First-principles data

With PBE, we obtain for monoclinic CuGaW$_2$O$_8$ (P2, #3) ((001) biaxial strain, ε = -3%) a d$_{max}$ from O to its first coordination shell of 2.140 angstrom and an ε$_⊥$ (normal to the (001) plane) of 2.533 %.
Calculations on orthorhombic tantala (Cmmm, #65) ((100) biaxial strain, ε = +2%) with PBE yield a d$_{max}$ from O to its first coordination shell of 2.276 angstrom and an ε$_⊥$ (normal to the (100) plane) of -1.349 %.